Calculated properties

* Zr2Be2C3 (space group R-3m), (01-18) surface: DFT-r2SCAN surface energy 1.80 J/m2
* SmEr3S6 (space group P2_1/m): DFT-r2SCAN (remark: 4f moments left out) magnetic moment 0.00 μB/atom
* BeCN2 (space group Pna2_1): HSEsol magnetic moment 0.00 μB/atom
* BaSr2Cu2Sc2O5Se2 (space group I4/mmm): DFT-r2SCAN formation energy -2.65 eV/atom
* OsTaO6(100) surface (space group Fm-3m): DFT-r2SCAN (remark: on (100), next to O) energy of H2's fragments side by side in r2SCAN -1.80 eV
* Rb2C14Te3 (space group P1): r2SCAN+rVV10 magnetic moment 0.00 μB/atom
* Cs2Al4SiP6 (space group P-4m2): DFT-r2SCAN formation energy -0.53 eV/atom
* TaFeAl (space group Cmcm): DFT-r2SCAN density 10.18 g/cm³, energy above competing phases 7 meV/atom, cohesive energy 5.71 eV/atom, states at Fermi level 0.59 per eV per atom